Calculated properties

At the r2SCAN+rVV10 level, the band of the Si-O stretch of OH bonded to Si (mixed with the bend of OH bonded to Si; the higher in wavenumber of 2 such; one mode per cell) at the reacting site before the step O-H* + O-SiH3* → (O)2SiH2* + H2 (earlier: SiH3(NiPr2) binds at O-H and loses NiPr2 as HNiPr2) on amorphous SiO2 surface with 4.1 OH groups per nm² (cell area 1.5 nm²) (remark: not checked against measurements; one small patch, and a learned potential made the glass) shows an IIR per cell (E ⊥ surface) of 160 km/mol.

At the r²SCAN level, low-density amorphous InGaZnO4 (mass density 4.75 g/cm³) containing an H_i defect (charge +1, hydroxyl O bonded to Zn at 1.92 and 1.99 Å, next O at 3.11 Å from H) (remark: a learned potential made the glass; this method's wavenumbers just missed their lab check) shows an O-H stretching frequency in the harmonic approximation of 3827 cm-1, a d(O–H) of 0.961 Å and a QB(H) of 0.59 e.

At the HSE level, diffusion of interstitial Cl in bixbyite In2O3 (path: the lowest for long-range travel, charge +1) (remark: not checked against measurements) shows an activation barrier for hopping of 1.48 eV.

At the rev-vdW-DF2 level, the reaction Ti(NH)Br* → Ti(NH)* + Br* on N/Ti-terminated TiN(100) (remark: this method puts whole depositions too far uphill) shows a reaction energy at infinite separation of the adsorbed species of 1.39 eV.

At the r2SCAN+rVV10 level, SiH4 on AlN(0001) carrying F at a 3:4 ratio to the top Al atoms (molecular adsorbate, areal density 1.00 nm⁻²) (remark: the slab has an unscreened polarization field; a bond of the surface opens) shows an adsorption-induced deformation energy of the surface of 0.51 eV, a deformation energy of the adsorbate of 0.12 eV, an interaction energy (E_int) of the distorted fragments, adsorbate and surface of -1.47 eV, a nonlocal vdW term of the adsorption energy of -0.15 eV, a zero-point vibrational energy difference upon adsorption of 0.07 eV and a highest-frequency harmonic mode of the adsorbate of 2328 cm-1.

At the rev-vdW-DF2 level, the reaction RuI2* → RuI* + I* on Ru/Si-terminated CsCl-type RuSi(110) (remark: this method missed its lab check) shows a barrier height from the adsorbed reactant to the transition state of 0.63 eV.

According to scalar-relativistic LDA, an isolated pair of neutral F and Rh atoms (lowest electronic state found, classical scattering by the repulsive part of the potential, by centre-of-mass energy) (remark: not checked against measurements) has a momentum-transfer cross section at 100 eV of 2.73 Å², a momentum-transfer cross section at 300 eV of 1.66 Å², a momentum-transfer cross section at 1000 eV of 0.865 Å² and a momentum-transfer cross section at 3000 eV of 0.403 Å².

According to transition-state theory on optB88-vdW//r2SCAN+rVV10, the reaction C4H4N* + H2 → pyrrole + H* at a full inhibitor layer of pyrrole (bound by pyrrole → C4H4N* + ½ H2; 4.6 per nm²) on clean Mo(110) (1.54 nm² surface unit cell, gas-phase pressure of 10 Pa) (remark: r2SCAN+rVV10 missed its lab check on layers' densities and losses; a higher saddle may lie on the way; the loss may only thin the layer) has a log₁₀ of the net reaction rate per surface site (s⁻¹) at 150 °C, side reactions ignored of -5.4, a log₁₀ of the net reaction rate per surface site (s⁻¹) at 250 °C, side reactions ignored of -3.8, a log₁₀ of the net reaction rate per surface site (s⁻¹) at 350 °C, side reactions ignored of -2.7 and a log₁₀ of the net reaction rate per surface site (s⁻¹) at 450 °C, side reactions ignored of -1.9.